PBEsol gives Mn_Fe (site 3 of 3) in PtCoFe₆ (space group P4/mmm) (x_Mn = 16.7%) a density of states within about 0.4 eV of the Fermi energy of 1.014 states/eV per atom, a spin polarization ratio near the Fermi energy of -5.43 %, a net spin magnetic moment per cell of 17.76 μB and a highest spin moment of any atom of 2.611 μB.
PBEsol gives neutral W_V in MoW₂VSi₈ (space group P4/mmm) (periodic cell with 48 atoms) a density of states within about 0.4 eV of the Fermi energy of 0.213 states/eV per atom.